Computed values

* InGaAlSb3 (P3m1): PET-OMat-S (machine-learned potential) (remark: without LO-TO splitting) top zone-centre optical mode 302 cm-1
* VNbC2 (P-6m2, #187): GGA-PBEsol (remark: without LO-TO splitting) top zone-centre optical mode 681 cm-1